Calculated properties

PBEsol gives triclinic MgInGaTe2S2 in P1 a lowest ω_opt(Γ) (< 0 if imaginary) of 63.79 cm^-1, an orientationally averaged electronic relative permittivity ε_r,∞ of 7.634 and an isotropically averaged refractive index n(λ → ∞) of 2.763.
LDA predicts that cubic Sc2IrAg in Fm-3m (constrained to the Sc2IrCu lattice) has a near-Fermi-level density of states (DOS, window half-width ≈ 0.2 eV) of 0.597 states/eV per atom and a ⟨v_F⟩ of 4.857 10⁵ m/s.
LDA+SOC gives hexagonal VNiC in P-62m a magnetic moment of 0.0 μ_B/atom.
r²SCAN predicts that BeCdGe2Sb4 in I-4 (remark: without LO-TO splitting) has a highest optical phonon frequency at Γ of 440 cm^-1.
PBEsol predicts that tetragonal YTi2Mn3 in P4/mmm has a magnetic moment of 0.6 μ_B/atom.
SevenNet-l3i5 (machine-learned potential) gives In3AlSb2As2 in C2 (remark: without LO-TO splitting) a highest optical phonon frequency at Γ of 324 cm^-1.
MACE-MPA-0 (machine-learned potential) gives GaAl2N3 in P3m1 (-1% uniaxial strain along [0001]) a mean atomic volume of 11 Å3/atom.
r²SCAN gives hexagonal ordered KAgSe0.5Te0.5 in P-6m2 (remark: doubtful: the gap is so narrow that the bands may be inverted) an electron effective mass of 0.10 mₑ.